First-principles data

Q: What does WC give for In4Ga3P5Sb2 (space group R3m)?
A: The density of states within about 0.4 eV of the Fermi level is 0.408 states/eV per atom.

Task: estimate the HSE06 result for SnHg5Se5Te (space group P2/m) (at 3 GPa).
Answer: density of states within about 0.4 eV of the Fermi level 0.188 states/eV per atom

Task: estimate the optPBE-vdW result for PdV7Ge4 (space group P-3m1) (on the lattice of PdNi7Ge4).
Answer: density of states within about 0.4 eV of the Fermi level 0.897 states/eV per atom

Task: estimate the GFN1-xTB (tight binding) result for Nb2WMoSe8 (space group Pmm2) (+2.25% strain along [100], no Poisson relaxation) (remark: doubtful: it relaxed to a cell whose proportions differ from the given one's by over 8%).
Answer: density of states within about 0.4 eV of the Fermi level 0.565 states/eV per atom, energy relative to the unstrained cell 3.357 meV/atom and uniaxial stress, positive in tension 2.338 GPa